SiH₃(NiPr₂) adsorbed on amorphous Si₃N₄ with 4.3 NH₂ and 4.3 NH per nm², molecularly adsorbed at 0.86 per nm² by r2SCAN+rVV10 (remark: one small patch, and a learned potential made the glass; the surface is metastable, as it has a lower form) -> shortest nonbonded distance from adsorbate Si to surface H 2.73 Å, largest change in Si-H bond length on adsorption 0.013 Å
SiH2(NMe2)2 adsorbed on Si(100)-(2×1), with one H on each dimer atom, coverage 0.85 per nm², intact by r2SCAN+rVV10 -> shortest nonbonded distance from adsorbate Si to surface H 2.88 Å
SiH3Cl adsorbed on Si0.5Ge0.5(100)-(2×1), with one H on each dimer atom, coverage 0.82 per nm², intact by r2SCAN+rVV10 (remark: one random arrangement of the alloy) -> shortest nonbonded distance from adsorbate Si to surface H 2.77 Å, largest change in Si-H bond length on adsorption 0.005 Å, largest change in Si-Cl bond length on adsorption 0.005 Å
Si₂H₆ on CH₃-passivated amorphous SiO₂ with 4.1 Si-bound CH₃ groups per square nanometre, molecularly adsorbed at 0.69 per nm² by r2SCAN+rVV10 (remark: one small patch, and a learned potential made the glass) -> shortest nonbonded distance from adsorbate Si to surface H 3.21 Å, largest change in Si-H bond length on adsorption 0.005 Å, largest change in Si-Si bond length on adsorption 0.004 Å
SiH₃Cl adsorption complex on fully NH-terminated TiN(111), the NH sitting in the following N layer positions, molecularly adsorbed at 1.08 per nm² by r2SCAN+rVV10 (remark: an idealized termination) -> shortest nonbonded distance from adsorbate Si to surface H 2.93 Å, largest change in Si-Cl bond length on adsorption 0.006 Å, largest change in Si-H bond length on adsorption 0.002 Å
SiH₄/H:4H-SiC(0001), with each top-layer Si bonded to a single H, molecularly adsorbed at 1.02 per nm² by r2SCAN+rVV10 -> shortest nonbonded distance from adsorbate Si to surface H 2.89 Å, largest change in Si-H bond length on adsorption 0.001 Å
trisilylamine adsorbed on θ-TaN(0001), with a full layer of NH in the places of the next N, molecularly adsorbed at 1.12 per nm² by r2SCAN+rVV10 (remark: an idealized termination) -> shortest nonbonded distance from adsorbate Si to surface H 3.01 Å